Task: estimate the r2SCAN result for GaBN$_2$ (R3m).
Answer: m$_e$* 0.42 m0

Task: estimate the MACE-MPA-0 (machine-learned potential) result for PtCoMnMg (F$\bar{4}$3m).
Answer: volume 14 Å^3/atom

Q: What does r2SCAN give for Ni$_3$Pt$_3$Ge$_4$ (Cm) (at 5 GPa)?
A: The DOS within ~0.2 eV of E$_F$ is 0.403 states/eV per atom.

Task: estimate the HSE06 result for In$_3$YLa$_2$S$_6$ (C2/m) (+0.75% biaxial strain in the (010) plane).
Answer: theoretical minimum direct band gap 2.296 eV, directionally averaged hole effective mass (harmonic mean) 0.338 m0, energy relative to the unstrained structure 0.699 meV/atom and mean biaxial stress (tension positive) 0.613 GPa

Q: What does LAK give for Bi$_2$InAu$_2$ (P6$_3$/mmc) (at 8 GPa)?
A: The DOS within ~0.2 eV of E$_F$ is 0.307 states/eV per atom.

Q: What does LDA give for MoRuIrO6 (P3m1)?
A: The magnetization M is 0.2 μB per atom.

Q: What does PBEsol give for Pb$_2$Co (Fddd) (on the lattice of CoIn2)?
A: The nearest-neighbor distance averaged over all atoms is 2.658 angstrom and the ⟨d⟩ from the Pb site to its 4 NNs is 2.700 angstrom.

Q: What does SCAN+rVV10 give for Al$_2$Pd$_2$AgNi (P3m1) (remark: doubtful: it includes the strain energy of another functional's geometry)?
A: The enthalpy of formation is -0.6 eV per atom.